Task: estimate the transition-state theory on ωB97M-V//r2SCAN+rVV10 with a CCSD(T) cluster correction result for the reaction GeH2(g) + H* → GeH3* (insertion in a surface bond) at a surface Si atom on hydrogen-terminated Si(110) surface (in-plane supercell area 1.25 nm²) (remark: not checked against measurements).
Answer: log10 of the reaction rate per free site in s⁻¹ from the gas at 1 Torr and 800 °C 4.3, log10 of the reaction rate per free site in s⁻¹ from the gas at 1 Torr and 1000 °C 4.2, log10 k (s⁻¹) for barrier crossing from the adsorbed state, 400 °C 11.2, log10 k (s⁻¹) for barrier crossing from the adsorbed state, 600 °C 11.6, log10 k (s⁻¹) for barrier crossing from the adsorbed state, 800 °C 11.9 and log10 k (s⁻¹) for barrier crossing from the adsorbed state, 1000 °C 12.0

Task: estimate the rev-vdW-DF2 result for the reaction RhCl(CO)2* → RhCl(CO)* + CO* on Al/Rh-terminated RhAl(110) (remark: this method puts whole depositions too far uphill).
Answer: ΔE_rxn (species adsorbed separately) -0.68 eV

Q: What does RPBE at r2SCAN's lattice give for the O_N defect in wurtzite gallium nitride (charge +1, C3v symmetry, local vibrational mode: the highest of 2, 2-fold degenerate, in a phonon gap) (remark: its lab check passed, but had no case like this)?
A: The harmonic vibrational frequency is 430 cm-1.

Q: What does optB88-vdW//r2SCAN+rVV10 give for the reaction O-H* + Ru(tmm)(CO)3 → O-Ru(CO)3(tmm·H)* (Ru(tmm)(CO)3 = tricarbonyl(trimethylenemethane)ruthenium) at a full inhibitor layer of butyl(dimethylamino)dimethylsilane (bound by SiMe2(nBu)(NMe2) + H* → SiC6H15* + C2H7N; 2.1 per nm²) on amorphous SiO2 with 4.1 OH per nm² (1.45 nm² cell) (remark: not checked against measurements; from a constrained structure, not a true saddle; one patch of a glass that a learned potential made; the slab has a lower form)?
A: The energy of the transition state with respect to the separated reactants is 0.81 eV, the Ea from the adsorbed state is 1.40 eV and the transition-state destabilization by the inhibitor (positive if raised), inhibited minus uninhibited surface at their respective best sites is 0.91 eV.

Task: estimate the HSE06-D3(BJ)//r2SCAN+rVV10 result for the ligand transfer O* + Htfac → O-H* + tfac* (tfac = trifluoroacetylacetonate), which hands tfac to a top Zn atom (originally bonded to 3 O) on wurtzite-type ZnO(101̄0), clean surface (1.34 nm² slab cell) (remark: not checked against measurements; a higher saddle may lie on the way; a lower path may exist; the saddle covers only a later part of the step; the saddle covers only part of the step; the saddle may be that of another motion).
Answer: Ea,rev 0.32 eV

Q: What does DFT (r2SCAN) give for interstitial H in amorphous InGaZnO4 (168-atom sample no. 7, Fermi level at the conduction band minimum, against ½H2) (remark: a learned potential made the glass; not checked against measurements)?
A: The formation energy E^f[X^q] of the lowest-energy site, q = +1 is -1.25 eV and the formation energy E_f at the most favorable site for charge -1, with the -1 state restricted to the hydride is 0.82 eV.

Task: estimate the optB88-vdW//r2SCAN+rVV10 result for the reaction [S]* + AlMe2(OiPr) → Me* + [S]AlMe(OiPr)* (AlMe2(OiPr) = isopropoxodimethylaluminium) at a full inhibitor layer of butanethiol (bound by BuSH → C4H9* + S* + ½ H2; 2.7 per nm²) on bare W(110) surface (in-plane cell area 1.48 nm²) (remark: not checked against measurements; an unconfirmed saddle).
Answer: energy of the transition state with respect to the separated reactants 0.04 eV and Ea from the adsorbed state 0.84 eV

Q: What does optB88-vdW//rev-vdW-DF2 give for the reaction CN* → C* + N* on Si-terminated MnP-type RhSi(011) (axes b < a < c) (remark: the same calculation in rev-vdW-DF2 missed its lab check; the barrier may be too low, as DFT didn't follow the whole path)?
A: The Ea from the adsorbed reactant is 3.24 eV.

Task: estimate the optB88-vdW//rev-vdW-DF2 result for the reaction ZnBr2* → ZnBr* + Br* on Mo(110) (remark: the same calculation in rev-vdW-DF2 missed its lab check; no saddle, as the path falls straight to the products; a reactant or product has no intact minimum).
Answer: Ea,app along the proposed path (gas-phase reactant as reference) -2.76 eV

Task: estimate the PBE0-D3(BJ)//ωB97X-D3(BJ) result for the gas-phase dissociative ionization e⁻ + ZrMeCl → ZrCl + CH3⁺ + 2 e⁻ (remark: not checked against measurements; a ground state's spin is unsure).
Answer: 0 K thermochemical threshold energy 13.02 eV

Task: estimate the HSE06 on r2SCAN+rVV10 geometries result for polar orthorhombic (Pca21) HfO2 with Ca on 3.12% of the cation sites and compensating vacancies on 1.56% of the O sites (clamped to the polar phase's (111) plane at +2% biaxial strain, in its own lowest orientation, one quasi-random Hf31CaO63 cell) (remark: not checked against measurements).
Answer: highest occupied electronic level measured from that of the polar Pca2_1 film, with energies lined up at the anions 0.00 eV and conduction band edge relative to that of the polar Pca21 film, with levels aligned at the anions 0.00 eV

Task: estimate the hybrid DFT (HSE06) result for V_O near the SiO₂/4H-SiC(112̄0) interface (4.9 Å deep in the a-SiO₂ layer measured from interface 1, bonded to 2 Si) (remark: one site in one model; a metastable level; this method missed its lab check).
Answer: Fermi level above the 4H-SiC VBM at which charge states +1 and 0 have equal formation energy 0.63 eV, ε(+1/0) relative to the conduction band minimum of 4H-SiC, measured downward 2.50 eV, (+1/0) charge transition level above the VBM of amorphous SiO₂ 2.93 eV and (+1/0) charge transition level below the CBM of amorphous SiO₂ 4.54 eV